Calculations on a two-dimensional structure of Br6Li2Pd (space group P-31m) (1 monolayer) with vdW-DF2 yield a cleavage energy Ecl of 0.20 J m⁻². Calculations on an Al5Cu2Ni3(100) slab (space group Cmmm) (4.1 Å thick film) with DFT (PBEsol) yield an E_surf of 1.57 J m⁻². Calculations on ClIK2 (space group P4/mmm) with r2SCAN meta-GGA yield a compression modulus of 14 GPa. Calculations on La2IrPt3Ga4 (space group C222) with DFT (PBEsol) yield a DOS near EF (about ±0.4 eV) of 0.565 states/eV per atom.